Calculated properties

formula & symmetry & case & functional & remark & result \\
\hline
InGaZnO$_4$ (space group R3m) with 6.25% Zr substitution on the Ga sublattice (7.7×10²⁰ cm⁻³) & - & Ga and Zn on separate crystal planes, periodically arranged neutral dopants, cell fixed to the undoped r2SCAN one, spin-orbit interaction omitted & TASK on r2SCAN geometries & not checked against measurements & shift of the valence band maximum on doping, referenced to the host atomic cores -0.028 eV; unfolded spectral weight of the valence band maximum 96 %; projection of the VBM state onto Zr 0.1 %; shift of the conduction band minimum on doping, referenced to the host atomic cores 0.009 eV; CBM spectral weight 98 %; proportion of the CBM wavefunction residing on Zr 0.5 % \\
bromellite (BeO) & - & La$_{Be}$ defect, at the chemical-potential limit giving the lowest formation energy, Δμ(La) = -0.43 eV, Δμ(Be) = -0.12 eV (elemental references) & r2SCAN with HSE06 band edges & the defect may not keep this charge in a larger cell; an unsure finite-size correction; not checked against measurements & charge-state +2 formation energy (E$_F$ at the VB maximum) 2.13 eV \\
two-atom system of uncharged Xe and Ta in free space & - & lowest-lying state found, unrestricted orbitals & scalar-relativistic MP2 & unlike r2SCAN's & net number of unpaired spins at a separation of 1.8 Å 3; net number of unpaired spins at a separation of 2 Å 3; net number of unpaired spins at a separation of 2.2 Å 3; net number of unpaired spins at a separation of 2.4 Å 3; net number of unpaired spins at a separation of 2.6 Å 3; net number of unpaired spins at a separation of 2.8 Å 3 \\
β-Si$_3$N$_4$(0001) terminated with 6.0 NH$_2$ and 6.0 NH per nm², at an adsorbed HF coverage of 1.3 per nm² & - & periodic surface cell, 1.50 nm² in area & r2SCAN+rVV10 & - & pre-modification mean Bader charge, lifted surface N bonded to 1 added H -1.57 e; mean net Bader charge after modification, lifted surface N atoms bonded to 1 added H atoms -1.10 e \\
Ru(0001) (clean surface) & - & C atom (in CH3; bonded to 3 H, and to 3 Ru of the surface) of reacted AlMe2Cl (split into CH3Al (on Ru), CH3 (on Ru) and Cl (on Ru)), coverage = 0.99/nm2 & r2SCAN ΔSCF on r2SCAN+rVV10 geometries & not checked against measurements; other products may be lower & C 1s binding energy plus the adsorbate-free surface's work function, minus the 1s binding energy of C bonded to 3 H and Al in gaseous AlMe2Cl -0.75 eV; initial-state part of the C 1s shift (relative to C bonded to 3 H and Al in gaseous AlMe2Cl, after adding the adsorbate-free surface's work function) 2.51 eV; final-state (screening) part of the C 1s shift (relative to C bonded to 3 H and Al in gaseous AlMe2Cl, after adding the adsorbate-free surface's work function) -3.26 eV \\
C$_2$H$_2$ adsorption on Ni-terminated δ-Ni$_2$Si(100), axes ordered b < a < c & - & - & rev-vdW-DF2 & this method missed its lab check on binding energies & ΔG$_{ads}$ (harmonic approximation, 200 °C, 10 Pa) -0.81 eV; ΔG$_{ads}$ (harmonic approximation, 300 °C, 10 Pa) -0.55 eV; ΔG$_{ads}$ (harmonic approximation, 400 °C, 10 Pa) -0.29 eV \\
two-atom system of uncharged Rb and Y in free space & - & lowest electronic state found, relative to the separated-atom limit & scalar-relativistic MP2 & not checked against measurements & interaction energy at a separation of 0.3 Å 9122.8 eV; interaction energy at a separation of 0.5 Å 2264.2 eV; interaction energy at a separation of 0.6 Å 1218.8 eV; interaction energy at a separation of 0.7 Å 720.3 eV; interaction energy at a separation of 0.8 Å 458.1 eV; interaction energy at a separation of 0.9 Å 303.5 eV \\
Au & Fm-3m & interstitial O & RPBE & not checked against measurements & formation energy relative to the most stable O site 0.00 eV \\